* tetragonal YMn2Al5 in I4/mmm, #139: r²SCAN + SOC orbital magnetic moment of manganese with spins along c 0.017 Bohr magnetons, orbital contribution to the Mn magnetic moment with spins oriented along the a axis 0.014 Bohr magnetons
* rhombohedral La2MgMnO6 in R-3, #148: r²SCAN + SOC Mn orbital moment for magnetization along [−0.17 0.22 1] -0.014 Bohr magnetons, Mn orbital moment for magnetization along [0.84 1 −0.01] -0.012 Bohr magnetons
* orthorhombic HfCoB4 in Cmmm, #65: r²SCAN + SOC orbital magnetic moment of cobalt with spins along the b axis 0.029 Bohr magnetons, orbital magnetic moment of cobalt with spins along c 0.019 Bohr magnetons
* tetragonal ThFe4Al8 in I4/mmm, #139: r²SCAN + SOC orbital magnetic moment of iron with spins along c 0.076 Bohr magnetons, orbital contribution to the Fe magnetic moment with spins oriented along the a axis 0.058 Bohr magnetons
* ZrMnAs in Pnma: r²SCAN + SOC orbital magnetic moment of manganese with spins along the b axis 0.025 Bohr magnetons, orbital contribution to the Mn magnetic moment with spins oriented along the a axis 0.025 Bohr magnetons
* tetragonal potassium manganese chloride in P4/mbm, #127: r²SCAN + SOC orbital magnetic moment of manganese with spins along c 0.005 Bohr magnetons, orbital contribution to the Mn magnetic moment with spins oriented along the a axis 0.005 Bohr magnetons
* tetragonal Ru2PdPt9 in P4/mmm, #123: r²SCAN + SOC orbital contribution to the Ru magnetic moment with spins oriented along the a axis 0.097 Bohr magnetons, orbital magnetic moment of ruthenium with spins along c 0.094 Bohr magnetons
* NiIr2Pd in R-3m: r²SCAN + SOC orbital magnetic moment of nickel with spins along c 0.037 Bohr magnetons, orbital contribution to the Ni magnetic moment with spins oriented along the a axis 0.012 Bohr magnetons, orbital contribution to the Ir magnetic moment with spins oriented along the a axis -0.013 Bohr magnetons
* orthorhombic V6Mn5Ru in Immm, #71: r²SCAN + SOC orbital magnetic moment of ruthenium with spins along c 0.034 Bohr magnetons, orbital contribution to the Ru magnetic moment with spins oriented along the a axis 0.034 Bohr magnetons
* FeCo6 in R-3m: r²SCAN + SOC orbital magnetic moment of iron with spins along c 0.052 Bohr magnetons, orbital contribution to the Fe magnetic moment with spins oriented along the a axis 0.050 Bohr magnetons
* rhombohedral Mg2MnHfO6 in R3, #146: r²SCAN + SOC orbital magnetic moment of manganese with spins along c -0.019 Bohr magnetons, orbital contribution to the Mn magnetic moment with spins oriented along the a axis -0.018 Bohr magnetons
* hexagonal Ti6MnAs2 in P-62m, #189: r²SCAN + SOC orbital magnetic moment of manganese with spins along c 0.006 Bohr magnetons, orbital contribution to the Mn magnetic moment with spins oriented along the a axis 0.002 Bohr magnetons